DFT results

1. ZnBeTeSe (space group Cc, no. 9): PET-MAD-S 1.6 (machine-learned potential) bulk modulus B0 58 GPa
2. AlGa3PAs3 (space group Amm2, no. 38): r²SCAN mean atomic volume 22.1 Å³/atom
3. ZrPd3Au2 (space group Cmmm), +2% biaxial strain in the (001) plane: HSE (remark: without LO-TO splitting) maximum zone-center phonon frequency (no LO-TO splitting) 188 cm⁻¹
4. Pt3Ba2 (space group P-3m1, no. 164): rMS-RPBEl calculated band-gap energy 0.00 eV
5. Mo3Nb (space group Immm, no. 71): GGA-PBEsol bulk modulus B0 256 GPa
6. GaIn3Ca2Te8 (space group Pm, no. 6), (010) in-plane biaxial strain of +3.6%, no out-of-plane cell relaxation: GGA-PBEsol lowest ω_opt(Γ) (< 0 if imaginary) 18.00 cm⁻¹
7. BaGe2Br6 (space group C2/m, no. 12): r²SCAN+rVV10 mean atomic volume 33.2 Å³/atom
8. Al2MgB6 (space group P6/mmm, no. 191): HSE12s+SOC calculated band-gap energy 0.00 eV
9. Zn4PbTe2Se3 (space group Cm, no. 8): GGA-PBEsol bulk modulus B0 43 GPa
10. Ga2Ag2GeO6 (space group C2/m, no. 12): HSE E_f -1.37 eV per atom
11. NbAlSrBaO6 (space group F-43m, no. 216): OFR2 mean atomic volume 12.1 Å³/atom
12. NaBO2 (space group Cc): GGA-PBEsol electron effective mass m* 0.60 m_0
13. La6Sb3Se2S (space group C2/m, no. 12), +3% strain along [010], no Poisson relaxation: GGA-PBEsol lowest ω_opt(Γ) (< 0 if imaginary) 54.36 cm⁻¹
14. NbCo2Si2 (space group I4/mmm, no. 139): AM05 E_f -0.66 eV per atom
15. Mg3Ir2 (space group P-3m1, no. 164): PET-OMat-S (machine-learned potential) (remark: without LO-TO splitting) maximum zone-center phonon frequency (no LO-TO splitting) 331 cm⁻¹
16. wurtzite indium phosphide (space group P63mc, no. 186), uniaxial strain ∥ [11-20]: -1.6%: r²SCAN strain energy per atom 1.952 meV/atom, uniaxial stress (tension positive) -1.527 GPa
17. MgY2Ag (space group P4mm): AM05 mean atomic volume 24.7 Å³/atom
18. Ga2ZnPt2 (space group P-3m1, no. 164): r²SCAN lowest ω_opt(Γ) (< 0 if imaginary) 83.87 cm⁻¹
19. Mg8BaAs6 (space group R-3, no. 148): GGA-PBEsol electron effective mass m* 0.09 m_0
20. Ga3InCd2O8 (space group R-3m, no. 166): PET-OMAD-S (machine-learned potential) elastic stiffness coefficient c44 49.43 GPa, Hill-averaged Poisson ratio 0.340, longitudinal wave speed cL in a polycrystal 5.924 km s⁻¹, speed of sound (shear waves, polycrystal) 2.919 km s⁻¹, elastic-constant Debye temperature TD 425.8 K
21. Au3Na3H4F2 (space group Cm, no. 8): HISS calculated band-gap energy 3.10 eV
22. RaMg2SeS2 (space group Immm): HSE calculated band-gap energy 2.96 eV
23. RbO2Cl (space group Cmcm, no. 63), under +5.4% shear between [001] and [100]: r²SCAN lowest ω_opt(Γ) (< 0 if imaginary) 21.69 cm⁻¹, ε∞ (isotropic average) 2.456, long-wavelength index of refraction (isotropic average) 1.567
24. CuAu-ordered Ga0.5Al0.5As (space group P-4m2, no. 115), at 3 GPa: WC calculated Eg (direct) 1.179 eV